Calculations on Sm2USe5 (No. 62) with HSE06 (remark: 4f levels left out) yield a calculated least direct gap of 1.44 eV.
With HSE06, we obtain for Ca4N2S (No. 63) a calculated least direct gap of 2.04 eV and a calculated band gap with spin-orbit coupling of 1.90 eV.
With HSE06, we obtain for CdCrO4 (No. 63) a calculated least direct gap of 3.54 eV and a calculated band gap with spin-orbit coupling of 3.54 eV.
With HSE06, we obtain for CsIrZnH6 (P312) a calculated least direct gap of 3.91 eV, a calculated band gap with spin-orbit coupling of 3.62 eV and a calculated least direct gap with spin-orbit coupling of 3.72 eV.
With HSE06, we obtain for Sr3CaRhO6 (No. 167) a calculated least direct gap of 1.51 eV.
Calculations on TlCaF5 (No. 15) with HSE06 yield a calculated least direct gap of 5.32 eV, a calculated band gap with spin-orbit coupling of 5.30 eV and a calculated least direct gap with spin-orbit coupling of 5.30 eV.
Calculations on CsTl2InF6 (No. 166) with r2SCAN yield a calculated least direct gap of 4.99 eV and a calculated band gap with spin-orbit coupling of 4.78 eV.
With HSE06, we obtain for C13H7Cl3O3 (P-1) a calculated least direct gap of 3.12 eV and a calculated band gap with spin-orbit coupling of 3.12 eV.